Within PBEsol, the palladium germanide Pd2Ge [#139] is found to have an average DOS within approximately ±0.4 eV of the Fermi level of 0.353 states/eV per atom.

Within r2SCAN+D4, a neutral Cu-on-Si antisite defect in Cu2SiSe4 [#121] (35-atom cell) is found to have an average DOS within approximately ±0.4 eV of the Fermi level of 0.685 states/eV per atom.

Within r2SCAN+rVV10, a vanadium-for-Ir substitution in rutile-type iridium(IV) oxide (1 in 8) is found to have an average DOS within approximately ±0.4 eV of the Fermi level of 0.425 states/eV per atom, a spin polarisation of the electronic states near the Fermi level of 6.48 % and a maximum spin magnetic moment on a single atom of 1.007 Bohr magnetons.

intermetallic Mg4Pt2Ag [#166] was studied in r2SCAN+rVV10, where its average DOS within approximately ±0.4 eV of the Fermi level equals 0.326 states/eV per atom.

Ta3NbS8 [Immm] was studied in HISS, where its average DOS within approximately ±0.4 eV of the Fermi level equals 0.373 states/eV per atom.

A neutral Se-on-Sn antisite (site 3 of 3) in TaSn3S7Se [P3m1] (36-atom cell) was studied in r2SCAN+D3(BJ), where its average DOS within approximately ±0.4 eV of the Fermi level equals 0.189 states/eV per atom.

Within HSE06, the rhodium manganese selenide RhMn3Se8 [#164] is found to have an average DOS within approximately ±0.4 eV of the Fermi level of 0.230 states/eV per atom, a spin polarisation of the electronic states near the Fermi level of 58.41 % and a maximum spin magnetic moment on a single atom of 3.708 Bohr magnetons.

Neutral interstitial Fe in intermetallic Ti3Fe [#63] (24-atom cell) was studied in SG4, where its average DOS within approximately ±0.4 eV of the Fermi level equals 1.148 states/eV per atom.

A neutral P-on-Co antisite in SrCo2GeP [I4mm] (25-atom cell) was studied in PBEsol, where its average DOS within approximately ±0.4 eV of the Fermi level equals 0.556 states/eV per atom.

Within PBEsol, a neutral B vacancy (9-fold site) in molybdenum manganese boride MoMn2B4 [#71] (35-atom cell) is found to have an average DOS within approximately ±0.4 eV of the Fermi level of 0.463 states/eV per atom, a spin polarisation of the electronic states near the Fermi level of -4.07 %, a total spin magnetic moment of the cell of 17.81 Bohr magnetons and a maximum spin magnetic moment on a single atom of 2.134 Bohr magnetons.

A neutral Hf vacancy (15-fold site) in intermetallic Hf5IrNi2 [#69] (32-atom cell) was studied in LDA, where its average DOS within approximately ±0.4 eV of the Fermi level equals 1.010 states/eV per atom.

Within r2SCAN+SOC, a neutral Ag vacancy in intermetallic BaPd2Ag4 [#139] (28-atom cell) is found to have an average DOS within approximately ±0.4 eV of the Fermi level of 0.314 states/eV per atom.